DFT results

At the GGA-PBE level, a (100) film of NbAl3 (about 8 Å thick) shows a work function φ of 4.33 eV. At the GGA-PBE level, a (100) slab of orthorhombic PdNiGeSi (Pmn2_1) (5.1 Å film) shows a work function φ of 4.45 eV. At the GGA-PBEsol level, a (10-10) slab of trigonal AuCuSn2 (P-3m1) (14.7 Å film) shows a work function φ of 4.32 eV. According to GGA-PBE, the (001) surface of Cu3Al (Pmmn) (13.7 Å film) has a work function φ of 4.42 eV.